initially bare amorphous Al2O3 surface at an adsorbed HF coverage of 9.9 nm⁻², reaction HF(g) → HF(surface, split or whole), simulation cell with a 1.11 nm² cross-section parallel to the surface
functional: HSE06//r²SCAN+rVV10
remark: not checked against measurements; a rebuilt layer, which a real surface needn't reach; one patch of a glass that a learned potential made; the slab may be too thin
coverage-averaged reaction energy, 0 → this coverage: -1.37 eV
mean reaction energy between 7.2 nm⁻² and this coverage: -1.14 eV

gas-phase dissociative electron attachment e⁻ + TaCl5(NCMe) → TaCl4(NCMe) + Cl⁻, NCMe: acetonitrile
functional: B2GP-PLYP-D3(BJ)//ωB97X-D3(BJ)
remark: not checked against measurements
thermodynamic threshold energy at 0 K: 0.19 eV

aluminium nitride (AlN), C–vacancy defect pair (CN–VN), charge +3, spin 1/2, about Cs symmetry, nucleus: N with 4 Al at 1.80 to 1.92 Å, 3.1 Å from the atom with the most spin, mean of 2 alike
functional: PBEsol on HSE06 geometries
¹⁴N Fermi contact hyperfine constant: -0.18 MHz
¹⁴N dipolar HFCC A_dip (A∥ = A_iso + 2A_dip): 1.02 MHz
¹⁴N NQCC: -0.41 MHz
N↑ − N↓ in the atom's Voronoi cell: 0.016 electrons

clean TiN(100) slab, surface Ti atom (bonded to 5 N, and to N of the adsorbate; 0.2 Å above the adsorbate-free surface's top heavy atom) beside intact adsorbed NH2, θ = 0.86 nm⁻²
functional: r²SCAN+rVV10
minimum Ti–N bond length: 2.12 Å
longest Ti–N bond length: 2.31 Å
Ti(surface)-N(adsorbate) bond distance: 1.94 Å

wurtzite GaN with B on 16.7% of the cation sites, (0001) film at +1% biaxial strain, one quasi-random Ga40B8N48 cell, single domain
functional: r²SCAN+rVV10
remark: not checked against measurements; linear only in small strains; functionals disagree widely
33 component of the piezoelectric stress tensor e: -1.12 C/m²

single niobium atom on free-standing graphene with a four-atom vacancy centred on one C with its three neighbours, its 6 edge atoms each bonded to one H
functional: r²SCAN+rVV10
remark: this method missed its lab check
relative energy of the permeation transition state (reference: isolated atom): -2.72 eV
formation energy of the pass-through transition state, referenced to bulk Nb: 4.04 eV
energy change from an adatom on the pristine sheet to the transition state for crossing the sheet: -1.48 eV

Cu in Fm-3m, dissolved Ni
functional: PBEsol on r²SCAN geometries
remark: the same calculation in r2SCAN missed its lab check on differences between solutes
activation energy for vacancy-mediated diffusion at equilibrium, referenced to the most stable site: 2.43 eV

gaseous In(iPr-amd)3, from the crystal with space group R3, 1 formula unit per primitive cell, an ordered model of a disordered crystal
functional: rev-vdW-DF2
permanent dipole moment: 0.13 D
lowest ω_harm: 33 cm^-1
d_avg(In–N): 2.280 Å

OH- and NH-terminated β-Si3N4(0001) (6.0 OH/nm², 6.0 NH/nm²), reaction N-H* + HfCl4 → N-HfCl3* + HCl, cell footprint 1.50 nm²
functional: ωB97M-V//r²SCAN+rVV10
remark: not checked against measurements; other bonds change too; the slab has a lower form
E(adsorbed products) − E(separated reactants): 0.00 eV
reaction energy from the separated reactants to the separated products: 0.32 eV
ΔE_des (gaseous product): 0.32 eV

P in place of one Si atom in the top plane of the Si/Ti-terminated Ti5Si3(0001) surface
functional: RPBE on rescaled rev-vdW-DF2 geometries
remark: the same calculation in rev-vdW-DF2 missed its lab check on pure metals
substitutional impurity formation energy (μ_P set by gaseous PH3 minus 3/2 H2, μ_Si by bulk solid Si): -1.31 eV
solute segregation energy (zero at the corresponding site 5.1 Å deep, negative where this site is more stable): -0.56 eV

cubic diamond (carbon), substitutional Be (BeC), total magnetic moment 1 μB for q = -1 and 0 μB for q = -2
functional: DFT (r2SCAN)
remark: such values missed their lab check
lattice relaxation energy in charge state -1, starting from the relaxed structure of charge state -2: 0.19 eV
S (q = -1, from the q = -2 geometry): 1.8
effective phonon energy at charge -1, -1/-2 configuration coordinate: 105 meV
lattice relaxation energy in charge state -2, starting from the relaxed structure of charge state -1: 0.31 eV
S (q = -2, from the q = -1 geometry): 2.5
effective phonon energy at charge -2, -1/-2 configuration coordinate: 126 meV

(101)-oriented α-cristobalite SiO2 with 4.9 single surface silanol groups per square nanometer, etch step (*NH)(*O)2SiF + HF(g) + HF(g) → (*NH)(*O)SiF2 + *OH + HF(g) (HF breaking the Si-O back bond, with a second HF as the proton's relay; NH in place of one of the site's O neighbours), computational cell spanning 1.63 nm² in the surface plane
functional: r²SCAN+rVV10
remark: not checked against measurements; a better way to the gas may need less
E_des of the gaseous product: 0.52 eV